Computed values

Within PET-OMAD-S (machine-learned potential), Sn8AuPd(010) (space group C222, orthorhombic) (5.9 Å film) is found to have a specific surface energy of 0.36 J/m2.
Within PBE, the (11-20) surface of B3BiAsSb (space group P3m1) (3.7 Å film) (remark: doubtful: it includes the strain energy of another functional's geometry) is found to have a specific surface energy of 0.67 J/m2.
Within MACE-MPA-0 (machine-learned potential), PtTiSi2(100) (space group Pmn2_1, orthorhombic) (8.1 Å film) is found to have a specific surface energy of 1.23 J/m2.
θ-aluminium oxide(100) (space group C2/m, monoclinic) (5.8 Å film) was studied in r²SCAN, where its specific surface energy equals 0.76 J/m2. Measurements on Al2O3 (phase not stated) find a mean surface energy of 0.905 J/m² (face).
Within SevenNet-0 (machine-learned potential), the (0001) surface of MnFe2Ni9 (space group P-3m1) (18.2 Å film) is found to have a specific surface energy of 1.70 J/m2.
The (010) surface of CdTaVO6 (space group Cm) (5.5 Å film) was studied in PBEsol, where its specific surface energy equals 0.81 J/m2.
Within EAM (force field), Al2Pd(111) (space group Fm-3m, cubic) (13.7 Å film) is found to have a specific surface energy of 0.90 J/m2.
Pt2GeSi(100) (space group Pmma, orthorhombic) (9.9 Å film) was studied in WC (remark: doubtful: it includes the strain energy of another functional's geometry), where its specific surface energy equals 0.91 J/m2.
ZnNi2Fe(110) (space group Pmmm, orthorhombic) (4.1 Å film) was studied in PBEsol, where its specific surface energy equals 1.85 J/m2.
Within RPBE, GaInPSb(11-20) (space group R3m, rhombohedral) (8.4 Å film) (remark: doubtful: it includes the strain energy of another functional's geometry) is found to have a specific surface energy of 0.12 J/m2.
NiCoMn2(110) (space group P4/mmm, tetragonal) (8.1 Å film) was studied in LDA (remark: doubtful: it includes the strain energy of another functional's geometry), where its specific surface energy equals 2.50 J/m2.
A (0001) slab of scandium(III) oxide (Sc2O3) (space group R-3c, rhombohedral) (9.4 Å film) was studied in SevenNet-l3i5 (machine-learned potential), where its specific surface energy equals 1.31 J/m2.